First-principles data

crystal & case & method & remark & result \\
\hline
bare Ru(0001) & tetrakis(tert-butoxo)hafnium adsorbed on a full inhibitor layer of (dimethylamino)trimethylsilane (bound by SiMe3(NMe2) → SiC5H14N* + ½ H2; 1.9 per nm²), 1.57 nm² cell & transition-state theory on r²SCAN+rVV10 & not checked against measurements; with estimated vibrations & log10(k$_{des}$/s⁻¹) for molecular desorption at 150 °C 12.6 \\
amorphous HfO2 with 6.7 OH per nm² & tetrakis(dimethylamido)hafnium adsorbed on a full inhibitor layer of isopropanol (bound by iPrOH + OH* → C3H7O* + H2O; 5.0 per nm²), 1.19 nm² cell & transition-state theory on HSE06-D3(BJ)//r²SCAN+rVV10 & not checked against measurements; one patch of a glass that a learned potential made; with estimated vibrations & log10(k$_{des}$/s⁻¹) for molecular desorption at 150 °C 11.2; log10(k$_{des}$/s⁻¹) for molecular desorption at 250 °C 12.7 \\
bare Cu(111) & dimethylbis(methylcyclopentadienyl)hafnium adsorbed on a full inhibitor layer of butanethiol (bound by BuSH → C4H9S* + ½ H2; 6.1 per nm²), less one molecule per cell,, 1.48 nm² cell & transition-state theory on r²SCAN+rVV10 & not checked against measurements; with estimated vibrations & log10(k$_{des}$/s⁻¹) for molecular desorption at 150 °C 11.8 \\
non-crystalline Al$_2$O$_3$ with 7.2 surface OH groups per square nanometer & MoCl5 adsorbed on a full inhibitor layer of octylphosphonic acid (bound by OctPO3H2 → OctPO3H2*; 4.5 per nm²), 1.11 nm² supercell & transition-state theory on optB88-vdW//r²SCAN+rVV10 & not checked against measurements; one patch of a glass that a learned potential made; the reference layer relaxed to a lower form; the slab has a lower form; with estimated vibrations & log10(k$_{des}$/s⁻¹) for molecular desorption at 250 °C 11.9; log10(k$_{des}$/s⁻¹) for molecular desorption at 400 °C 13.0 \\
methylated amorphous SiO2 (a model of SiOCH), with 2.8 Si-CH3 and 1.4 OH per nm² & H2 adsorbed on a full inhibitor layer of (dimethylamino)dimethyl(octyl)silane (bound by SiMe2(nOct)(NMe2) + H* → SiC10H23* + C2H7N; 0.7 per nm²), 1.45 nm² cell & transition-state theory on optB88-vdW//r²SCAN+rVV10 & r2SCAN+rVV10 missed its lab check on layers' densities and losses; one patch of a glass that a learned potential made; the slab may have a lower form & log10(k$_{des}$/s⁻¹) for molecular desorption at 150 °C 12.5; log10(k$_{des}$/s⁻¹) for molecular desorption at 250 °C 12.6; log10(k$_{des}$/s⁻¹) for molecular desorption at 350 °C 12.6; log10(k$_{des}$/s⁻¹) for molecular desorption at 450 °C 12.6 \\
Cu$_2$O(100), 5.6 bridging OH per nm², as native-oxide model for Cu, with O-MoO$_2$Br* from MoO$_2$Br$_2$ + O-H* → O-MoO$_2$Br* + HBr & H2 adsorbed, 1.43 nm² supercell & transition-state theory on HSE06-D3(BJ)//r²SCAN+rVV10 & not checked against measurements & log10(k$_{des}$/s⁻¹) for molecular desorption at 150 °C 12.6; log10(k$_{des}$/s⁻¹) for molecular desorption at 250 °C 12.6; log10(k$_{des}$/s⁻¹) for molecular desorption at 350 °C 12.5; log10(k$_{des}$/s⁻¹) for molecular desorption at 450 °C 12.5 \\
clean TiN(100) surface & bis(acetylacetonato)dioxomolybdenum adsorbed on a full inhibitor layer of aniline (bound by aniline → C6H6N* + ½ H2; 4.5 per nm²), 1.78 nm² supercell & transition-state theory on optB88-vdW//r²SCAN+rVV10 & not checked against measurements; its electronic state is in doubt; with estimated vibrations & log10(k$_{des}$/s⁻¹) for molecular desorption at 150 °C 9.6; log10(k$_{des}$/s⁻¹) for molecular desorption at 250 °C 11.4; log10(k$_{des}$/s⁻¹) for molecular desorption at 350 °C 12.5 \\
clean C54-TiSi$_2$(001) surface & H2 adsorbed on a full inhibitor layer of acetylacetone (enol) (bound by Hacac → C5H7O2* + H*; 2.6 per nm²), 1.57 nm² supercell & transition-state theory on rev-vdW-DF2//r²SCAN+rVV10 & r2SCAN+rVV10 missed its lab check on layers' densities and losses; the slab has a lower form & log10(k$_{des}$/s⁻¹) for molecular desorption at 150 °C 12.1; log10(k$_{des}$/s⁻¹) for molecular desorption at 250 °C 12.1; log10(k$_{des}$/s⁻¹) for molecular desorption at 350 °C 12.0; log10(k$_{des}$/s⁻¹) for molecular desorption at 450 °C 12.0 \\
hydroxylated rutile SnO$_2$(110) surface, terminal OH density 4.7 nm⁻² and bridging OH density 4.7 nm⁻² & tricarbonyl(trimethylenemethane)ruthenium adsorbed on a full inhibitor layer of (dimethylamino)trimethylsilane (bound by SiMe3(NMe2) + H* → SiC3H9* + C2H7N; 2.3 per nm²), 1.29 nm² supercell & transition-state theory on optB88-vdW//r²SCAN+rVV10 & not checked against measurements; sensitive to the slab's thickness; with estimated vibrations & log10(k$_{des}$/s⁻¹) for molecular desorption at 150 °C 12.7 \\
W(110) (clean surface) & HfI4 adsorbed on a full inhibitor layer of pyridine (bound by pyridine → C5H4N* + ½ H2; 4.7 per nm²), less one molecule per cell,, 1.48 nm² supercell & transition-state theory on rev-vdW-DF2//r²SCAN+rVV10 & not checked against measurements; it binds more strongly between the inhibitors; with estimated vibrations & log10(k$_{des}$/s⁻¹) for molecular desorption at 250 °C 10.5; log10(k$_{des}$/s⁻¹) for molecular desorption at 350 °C 11.8 \\
hydroxylated wurtzite ZnO(0001), with 5.6 bridging OH per nm² & HfCl4 adsorbed on a full inhibitor layer of butanethiol (bound by BuSH + OH* → C4H9S* + H2O; 5.5 per nm²), 1.44 nm² cell & transition-state theory on optB88-vdW//r²SCAN+rVV10 & not checked against measurements; the polar slab has an unscreened field; with estimated vibrations & log10(k$_{des}$/s⁻¹) for molecular desorption at 150 °C 12.5 \\
amorphous Si2N2O with 1.7 NH2, 3.4 OH and 3.4 NH per nm² & tetrakis(tert-butoxo)hafnium adsorbed, 1.18 nm² cell & transition-state theory on rev-vdW-DF2//r²SCAN+rVV10 & not checked against measurements; a lower, reacted state exists; crowded by its periodic images; one patch of a glass that a learned potential made; the slab has a lower form & log10(k$_{des}$/s⁻¹) for molecular desorption at 150 °C 11.4 \\
Pt(111) (clean surface) & H2 adsorbed on a full inhibitor layer of butanethiol (bound by BuSH → C4H9S* + ½ H2; 5.4 per nm²), 1.67 nm² supercell & transition-state theory on optB88-vdW//r²SCAN+rVV10 & r2SCAN+rVV10 missed its lab check on layers' densities and losses; the reference surface relaxed to a lower form & log10(k$_{des}$/s⁻¹) for molecular desorption at 150 °C 11.3; log10(k$_{des}$/s⁻¹) for molecular desorption at 250 °C 11.2; log10(k$_{des}$/s⁻¹) for molecular desorption at 350 °C 11.1; log10(k$_{des}$/s⁻¹) for molecular desorption at 450 °C 11.1 \\
Mo(110) (clean surface) & Si(NCO)4 adsorbed on a full inhibitor layer of butanethiol (bound by BuSH → C4H9S* + ½ H2; 5.9 per nm²), less one molecule per cell,, 1.54 nm² supercell & transition-state theory on optB88-vdW//r²SCAN+rVV10 & not checked against measurements; with estimated vibrations & log10(k$_{des}$/s⁻¹) for molecular desorption at 150 °C 10.5; log10(k$_{des}$/s⁻¹) for molecular desorption at 250 °C 11.9; log10(k$_{des}$/s⁻¹) for molecular desorption at 350 °C 12.9 \\
AlN(0001), with NH2 on three in four of the top Al atoms and NH3 on the rest, carrying the product of Mo(C6H6)2 → Mo(C6H6)* + C6H6 & H2 adsorbed, 1.00 nm² supercell & transition-state theory on HSE06-D3(BJ)//r²SCAN+rVV10 & not checked against measurements; its electronic state is in doubt; the polar slab has an unscreened field; the precursor's own reaction is doubtful & log10(k$_{des}$/s⁻¹) for molecular desorption at 150 °C 11.5; log10(k$_{des}$/s⁻¹) for molecular desorption at 250 °C 11.5; log10(k$_{des}$/s⁻¹) for molecular desorption at 350 °C 11.4; log10(k$_{des}$/s⁻¹) for molecular desorption at 450 °C 11.4 \\
β-Si3N4(0001) with 6.0 OH and 6.0 NH per nm², carrying the product of O-H* + Ru(PhEt)(Et-chd) → O-Ru(PhEt)(Et-chd·H)* & H2 adsorbed, 1.50 nm² supercell & transition-state theory on rev-vdW-DF2//r²SCAN+rVV10 & not checked against measurements; the slab has a lower form & log10(k$_{des}$/s⁻¹) for molecular desorption at 150 °C 12.8; log10(k$_{des}$/s⁻¹) for molecular desorption at 250 °C 12.8; log10(k$_{des}$/s⁻¹) for molecular desorption at 350 °C 12.8; log10(k$_{des}$/s⁻¹) for molecular desorption at 450 °C 12.7 \\
Si$_{0.5}$Ge$_{0.5}$(100) terminated with OH on the Si atom and H on the Ge atom of every dimer, on alternate sides of the row & tricarbonyl(trimethylenemethane)ruthenium adsorbed on a full inhibitor layer of (dimethylamino)trimethylsilane (bound by SiMe3(NMe2) + H* → SiC3H9* + C2H7N; 3.3 per nm²), 1.22 nm² supercell & transition-state theory on optB88-vdW//r²SCAN+rVV10 & not checked against measurements; one random arrangement of the alloy; with estimated vibrations & log10(k$_{des}$/s⁻¹) for molecular desorption at 150 °C 11.4; log10(k$_{des}$/s⁻¹) for molecular desorption at 250 °C 12.6 \\
Si(100)-(2×1), with one H on each dimer atom, carrying the product of Si-H* + Ru(tmm)(CO)3 → Si-Ru(CO)3(tmm·H)* & H2 adsorbed, 1.18 nm² supercell & transition-state theory on optB88-vdW//r²SCAN+rVV10 & not checked against measurements; the precursor's own reaction is doubtful & log10(k$_{des}$/s⁻¹) for molecular desorption at 150 °C 12.3; log10(k$_{des}$/s⁻¹) for molecular desorption at 250 °C 12.2; log10(k$_{des}$/s⁻¹) for molecular desorption at 350 °C 12.1; log10(k$_{des}$/s⁻¹) for molecular desorption at 450 °C 12.0 \\
non-crystalline Ta$_2$O$_5$ with 4.7 surface OH groups per square nanometer & tricarbonyl(trimethylenemethane)ruthenium adsorbed on a full inhibitor layer of butylphosphonic acid (bound by BuPO3H2 + OH* → PC4H10O3* + H2O; 4.7 per nm²), less one molecule per cell,, 1.27 nm² supercell & transition-state theory on rev-vdW-DF2//r²SCAN+rVV10 & not checked against measurements; one patch of a glass that a learned potential made; the reference layer relaxed to a lower form; the slab has a lower form; with estimated vibrations & log10(k$_{des}$/s⁻¹) for molecular desorption at 150 °C 12.0 \\
amorphous WO$_3$ with 4.1 OH/nm² (native-oxide model for W) after O-H* + MoCl$_5$ → O-MoCl$_4$* + HCl & H2 adsorbed, 1.46 nm² supercell & transition-state theory on optB88-vdW//r²SCAN+rVV10 & not checked against measurements; one patch of a glass that a learned potential made; the precursor's own reaction is doubtful & log10(k$_{des}$/s⁻¹) for molecular desorption at 150 °C 11.9; log10(k$_{des}$/s⁻¹) for molecular desorption at 250 °C 11.8; log10(k$_{des}$/s⁻¹) for molecular desorption at 350 °C 11.7; log10(k$_{des}$/s⁻¹) for molecular desorption at 450 °C 11.6 \\
clean NiAl(110) surface & bis(ethylcyclopentadienyl)ruthenium adsorbed on a full inhibitor layer of butanethiol (bound by BuSH → C4H9S* + ½ H2; 6.5 per nm²), 0.92 nm² supercell & transition-state theory on rev-vdW-DF2//r²SCAN+rVV10 & not checked against measurements; crowded by its periodic images; with estimated vibrations & log10(k$_{des}$/s⁻¹) for molecular desorption at 150 °C 11.8; log10(k$_{des}$/s⁻¹) for molecular desorption at 250 °C 13.0 \\